Calculated properties

compound; space group; case; method; remark; result
amorphous SiO2 with a methylated surface, used as a model of SiOCH, having 2.8 Si-CH3 and 1.4 OH per square nanometer; -; "reaction O-H* + AlEt3 → O-AlEt2* + C2H6 (AlEt3 = triethylaluminium) at a full inhibitor layer of (dimethylamino)trimethylsilane (bound by SiMe3(NMe2) + H* → SiC3H9* + C2H7N; 0.7 per nm²), 1.45 nm² of surface per supercell"; r²SCAN+rVV10; "not checked against measurements; one patch of a glass that a learned potential made; the slab may have a lower form"; "apparent barrier (transition state vs. separated reactants) 0.43 eV; reaction barrier from the adsorbed state 1.25 eV; transition-state energy difference between the inhibited and uninhibited surfaces (inhibited − uninhibited, each at its best site) 1.22 eV; final-state energy with products adsorbed, relative to reactants at infinite separation -1.73 eV; reaction energy from the separated reactants to the separated products -1.42 eV"
amorphous phase of InGaZnO4 (3 K/ps quench); -; "Ga atom (bonded to 4 O; 3.83 Å from the defect) at an O vacancy holding one H (charge -1; as H on metal; the missing O was bonded to 3 In; nearest metals In at 1.9 Å, In at 1.9 Å, In at 2.0 Å, Zn at 2.9 Å and Ga at 3.5 Å)"; LAK on r²SCAN geometries; "such values missed their lab check; a learned potential made the glass; metals trap two of the electrons, and in HSE06 such forms are almost never as stable as charge +1; includes a lasting rearrangement of the glass"; ⁷¹Ga C_Q -17.7 MHz
orthorhombic Pb5Sc6; Ibam, no. 72; DFT-r2SCAN optimised structure, c_0 < a_0 < b_0; r²SCAN + Boltzmann transport with a constant mean free path; not checked against measurements; "three-axis average of the transverse orbital MR at a field-mean free path product of 100 T nm 4.5 %; three-axis average of the transverse orbital MR at a field-mean free path product of 1000 T nm 97 %; orbital contribution to the longitudinal magnetoresistance at Bλ = 100 T nm, averaged over x, y and z 1.9 %; orbital contribution to the longitudinal magnetoresistance at Bλ = 1000 T nm, averaged over x, y and z 25 %"
a 3-atom Mg cluster on W(110); -; unreacted with the surface; DFT-PBEsol; "the same calculation in r2SCAN+rVV10 missed its lab check; a much lower form may have been missed; the program warned about an electronic state"; energy of the heaped or upright form less the flat-lying form 3.79 eV
Ge4Se3S; P-1; Cu on Ge's site, an ordered alloy, on the 2i site with 1 S + 2 Se neighbours at a mean 2.53 Å; r²SCAN+rVV10; -; "d_NN(Cu–S) at q = 0 2.20 Å; displacement of Cu from the lattice site in charge state 0 0.85 Å; d_NN(Cu–S) at q = -1 2.21 Å; displacement of Cu from the lattice site in charge state -1 0.99 Å; d_NN(Cu–S) at q = -3 2.38 Å; displacement of Cu from the lattice site in charge state -3 0.12 Å"
single ruthenium adatom at a B step with a triangular microfacet on Ru(0001), with Mg in every third edge site; -; -; RPBE; "the adatom is metastable, as it's lower once it enters or rearranges the surface; functionals disagree on its spin; the added element's arrangement is assumed"; energy change on moving from the terrace to the foot of the step -0.460 eV
amorphous Ga2O3; -; "Ga atom (neighbours O at 1.89 and 1.92 Å; H at 1.58 Å; nearest metal Ga at 3.03 Å; 1.2 Å from the defect) with the most spin in its sphere at an O vacancy holding one H (charge 0; as H on metal; the missing O was bonded to 2 Ga; nearest metals Ga at 1.2 Å, Ga at 2.2 Å, Ga at 3.2 Å, Ga at 3.5 Å and Ga at 3.5 Å)"; LAK on r²SCAN geometries; "a learned potential made the glass; this form is never the stable one in HSE06"; "s-like net spin within the atom's PAW radius 0.081 electrons; p-orbital spin population in the atom's PAW sphere 0.147 electrons; d contribution to the atomic spin moment inside the PAW sphere 0.005 electrons"
CCC adsorbed on Mo(110); -; -; RPBE//rev-vdW-DF2; the same calculation in rev-vdW-DF2 missed its lab check; formation energy relative to CH4(g) and H2(g) 4.17 eV